Computed values

At the r2SCAN+rVV10 level, CdC2H3PO3·H2O in Pmn2_1 shows an elastic constant (C44) of 10.6 GPa, an elastic constant (C55) of 6.7 GPa and an elastic constant (C66) of 8.0 GPa.